When an O atom (bonded to 2 Ga and 1 Zn at 1.80 to 1.95 Å) in amorphous Ga-Zn oxide (Ga:Zn = 2:1) (defect-free, quenched sample 4) is calculated with HSE06 on r2SCAN geometries (remark: such values missed their lab check; a learned potential made the glass), the C_Q(¹⁷O) is 5.85 MHz.
We ran HSE06 on r2SCAN geometries on an O atom (bonded to 3 Ga at 1.84 to 1.97 Å) in indium gallium oxide (amorphous, 1 In per 5 Ga) (defect-free, quenched sample 3) (remark: such values missed their lab check; a learned potential made the glass) and found that its C_Q(¹⁷O) is 5.46 MHz.